Task: estimate the PBEsol at r2SCAN's lattice result for a complex of an O vacancy defect and Al substituting for Si in hafnon (HfSiO4) (defect charge 0, Cs point symmetry).
Answer: average Al–O bond length over 3 bonds to the defect Al 1.728 Å